[r2SCAN+SOC] monoclinic MgPb2SnTe4 [#10], neutral V_Mg defect, 32 atoms per supercell, pure elements as reference (remark: doubtful: it includes the strain energy of another functional's geometry): formation enthalpy = 1.98 eV
[DFT (PBEsol)] trigonal Hf10Ga6C [#162]: K0 = 134 GPa
[v2-sregTM] tetragonal NbRh5Si [#123], neutral V_Si defect, supercell size: 28 atoms: electronic density of states near the Fermi level (within about 0.4 eV) = 0.862 states/eV per atom
[DFT (PBEsol)] BeAg2SiSe4 [I-4], Mn substituting for Ag (site 1 of 2), 25% Mn: net magnetic moment of the simulation cell (spin only) = 4.042 Bohr magnetons, highest spin magnetic moment among all atomic sites = 3.725 Bohr magnetons
[r2SCAN meta-GGA] tetragonal Sc5Sb4Te [#87], (001) slab, d_slab = 8.7 Å: work function Φ = 3.81 eV
[r2SCAN meta-GGA] Ge2Si [C2221]: cell length a = 8.270 angstrom, unit-cell edge length b = 8.299 angstrom, c = 6.975 angstrom
[LDA+U] ilmenite NiTiO3 [#148], Mo_Ti defect, 25% Mo substitution (remark: not the ground state; doubtful): net magnetic moment of the simulation cell (spin only) = 6 Bohr magnetons, highest spin magnetic moment among all atomic sites = 1.618 Bohr magnetons
[PET-MAD-S 1.6 (machine-learned potential)] MgAgCu [P4/nmm], (001) surface, 10.0 Å film: γ_surf = 1.03 J m-2
[DFT (PBEsol)] Ti2Co7, film with its surfaces parallel to the (001) planes, ~12 Å thick, outermost Co replaced by Cu: net magnetic moment μ = 0.52 μB per atom
[TM] tetragonal SrIr2As2 [#139] (remark: doubtful: it includes the strain energy of another functional's geometry): formation enthalpy = -0.61 eV per atom
[DFT (PBEsol)] monoclinic SrPbCuO3 [#15]: formation enthalpy = -1.52 eV per atom
[HSE06 hybrid DFT] tetragonal SrLaGaO4 [#107], (100) slab, d_slab = 5.8 Å: IP = 5.03 eV